Computed values

Compound, Symmetry, Theory, Result
FeP4O12, P-1, r²SCAN+U, width of the fully spin-polarized energy window below the VBM 0.15 eV; conduction band edge splitting ΔE_c between spin channels 1.81 eV
TlIn2Br3, P2_1/m, r²SCAN+rVV10, volume 32 Å³ per atom
Tl2P2S6, Immm, r2SCAN, calculated minimum vertical band gap in the presence of SOC 2.02 eV
Ti4Nb2In2C, I4/mmm, r2SCAN, CIELAB lightness 77; color coordinate a* 0.00; colour coordinate b* -1; metric chroma C*_ab 1
LaCo2Ga2, Fmmm, r2SCAN, E_f -0.3 eV atom⁻¹
C8H10I2, C2/c, r²SCAN + spin-orbit coupling, spin-orbit-induced spin splitting in the valence band 0.00 meV; linear-in-k valence-band spin-splitting parameter 0.00 eV Å; spin splitting of the conduction band 0.00 meV; spin-splitting strength α in the conduction band 0.00 eV Å
LaRh2Bi3, Pmc21, r2SCAN, Im ε_inter at ħω = 0.5 eV 72; Im ε_inter at ħω = 0.75 eV 48; Im ε_inter at ħω = 1 eV 44; Im ε_inter at ħω = 1.25 eV 30; Im ε_inter at ħω = 1.5 eV 25; Im ε_inter at ħω = 2 eV 19
Mg3Ag2Ga3, Cmcm, r2SCAN, CIELAB lightness 86; color coordinate a* 1; colour coordinate b* -3; metric chroma C*_ab 3